Calculated properties

crystal & case & functional & remark & lower limit of log10 of the uptake rate on TiN(100) over that on Si3N4 (150 °C) & lower limit of log10 of the uptake rate on TiN(100) over that on Si3N4 (250 °C) & lower limit of log10 of the uptake rate on TiN(100) over that on Si3N4 (350 °C) & upper limit of log10 of the uptake rate on TiN(100) over that on Si3N4 (150 °C) & upper limit of log10 of the uptake rate on TiN(100) over that on Si3N4 (250 °C) & upper limit of log10 of the uptake rate on TiN(100) over that on Si3N4 (350 °C) \\
\hline
clean TiN(100) versus NH2/NH-terminated amorphous Si3N4 (4.3 and 4.3 nm⁻², respectively) & initial uptake of RuO4 after the inhibitor trimethoxy(propyl)silane (100 Pa; a layer with a one-molecule gap in each cell wherever it stays), gas-phase precursor at a pressure of 10 Pa & transition-state theory on r2SCAN+rVV10 (no better than guessing on published processes) & this method missed its lab check on sticking probabilities; first steps on ideal surfaces, not a film's selectivity; one patch of a glass that a learned potential made; the limits are for a further step that takes 1 s or no time; the slab has a lower form; this approach missed its lab check on selectivity & 7.5 & 6.9 & 6.4 & 10.4 & 9.2 & 8.4 \\